Calculations on layer-doped Pca21 HfO$_{2}$ (Y cation fraction 6.25%, adjacent cation planes parallel to the ab plane filled in succession, charge compensated by vacancies on 1.56% of the O sublattice) (fully relaxed Hf$_{30}$Y$_{2}$O$_{63}$ supercell) with r2SCAN+rVV10 yield an average Born effective charge of Y of 3.91 e, an average Born effective charge of Hf of 5.18 e and an average Born effective charge of O of -2.59 e. With r2SCAN+rVV10, we obtain for yttrium-doped tetragonal ZrO$_{2}$ (space group P42/nmc) with Y on 6.25% of its cation sites and compensating vacancies on 1.56% of its O sites (in-plane lattice fixed to the polar phase's (001) plane at 0% biaxial strain, most stable orientation of this phase, one Zr$_{30}$Y$_{2}$O$_{63}$ special quasirandom structure) an average Born effective charge of Y of 3.99 e, an average Born effective charge of Zr of 5.39 e and an average Born effective charge of O of -2.69 e.